crystal; space group; system; method; remark; result
Mg2Y3Al; P-3m1; Cd substituting for Mg, 1 in 12; HSE06; -; DOS near EF (about ±0.4 eV) 0.650 states/eV per atom
Ru12Mo3W; #187; neutral W_Ru defect (next to 2 Mo, 8 Ru and 2 W), 48-atom cell; r2SCAN+D3(BJ)-ATM+SOC; -; DOS near EF (about ±0.4 eV) 0.922 states/eV per atom
Mo2GeSi3; #99; -; r2SCAN; -; DOS near EF (about ±0.4 eV) 0.113 states/eV per atom
Sn2Ge13Si; Cm; neutral Ge vacancy (site 11 of 13), 32-atom cell; HSEsol; -; DOS near EF (about ±0.4 eV) 0.127 states/eV per atom
MnAu4Al2; I4/mmm; -; PBEsol+SOC; -; "DOS near EF (about ±0.4 eV) 0.419 states/eV per atom; maximum atom-resolved spin moment 3.466 μB; largest magnitude of the atomic orbital moment μL 0.006 μB"
Mn4CrW; #216; -; TM; -; DOS near EF (about ±0.4 eV) 1.367 states/eV per atom
AlB2; P6/mmm; Pd substituting for Al, 1 in 24; r2SCAN; -; DOS near EF (about ±0.4 eV) 0.128 states/eV per atom
ZnRh2Hf; #225; -; GAM; -; DOS near EF (about ±0.4 eV) 0.276 states/eV per atom
Zn8Ag3La3; #12; -; WC; -; DOS near EF (about ±0.4 eV) 0.569 states/eV per atom
In5N3As2; #166; -; r2SCAN; -; DOS near EF (about ±0.4 eV) 0.242 states/eV per atom
B2InP2As; #25; -; PBEsol; -; DOS near EF (about ±0.4 eV) 0.139 states/eV per atom
YNb2Al4; I4/mmm; neutral Al-on-Nb antisite, 28-atom cell; LDA; doubtful: the average over energy may be far from the value at the Fermi level itself, and can even change the other way; DOS near EF (about ±0.4 eV) 0.612 states/eV per atom
RhMgSr2O6; #148; -; OFR2; "not the ground state; doubtful: the run may have ended in a false, metastable or unconverged electronic or spin state"; "DOS near EF (about ±0.4 eV) 0.646 states/eV per atom; maximum atom-resolved spin moment 0.001 μB"
Th3Pt4; R-3; neutral Pt vacancy (site 3 of 3), 28-atom cell; PBEsol; -; DOS near EF (about ±0.4 eV) 0.712 states/eV per atom
FeCr3Nb2; #166; Ti_Nb defect, 1 in 8; TM; -; "DOS near EF (about ±0.4 eV) 1.074 states/eV per atom; spin polarization P close to the Fermi level 18.43 %; total spin magnetic moment of the cell 9.994 μB; maximum atom-resolved spin moment 1.841 μB"
CoV2S4; C2/m; -; optB88-vdW; -; DOS near EF (about ±0.4 eV) 0.642 states/eV per atom
GaGeSb; P-3m1; Si substituting for Ge, 1 in 8; r2SCAN; -; DOS near EF (about ±0.4 eV) 0.069 states/eV per atom
LaPdIn4; P21/m; Cd substituting for In (6-fold site), 1 in 16; r2SCAN; -; DOS near EF (about ±0.4 eV) 0.340 states/eV per atom
Ga8Cu4Y; #12; neutral C_i defect, 26-atom cell; BEEF-vdW; -; DOS near EF (about ±0.4 eV) 0.278 states/eV per atom
InAl2Co3Ir3Hf3; #44; -; AM05; -; "DOS near EF (about ±0.4 eV) 0.514 states/eV per atom; spin polarization P close to the Fermi level 14.59 %; maximum atom-resolved spin moment 0.900 μB"
PtRuZr2Ge2; #26; -; r2SCAN; -; "DOS near EF (about ±0.4 eV) 0.557 states/eV per atom; ΔE_mix vs. Pnma ZrRuGe and Pnma ZrPtGe 6.565 meV per atom"
CuAgYCa; #216; -; r2SCAN+rVV10+SOC; -; DOS near EF (about ±0.4 eV) 0.661 states/eV per atom
TiSn2; Fddd; neutral Sn vacancy (4-fold site), 36-atom cell; r2SCAN+SOC; -; DOS near EF (about ±0.4 eV) 0.699 states/eV per atom
TiZrSi; #129; -; vdW-DF-cx; -; DOS near EF (about ±0.4 eV) 0.839 states/eV per atom